{"compound": "He", "space_group": "Fm-3m, cubic", "system": "at 4.5 GPa", "method": "HSE06+BSE", "binding energy of the lowest direct exciton [eV]": 4.811, "energy of the lowest bright exciton [eV]": 17.06, "refractive index at 589 nm with excitons": 1.208}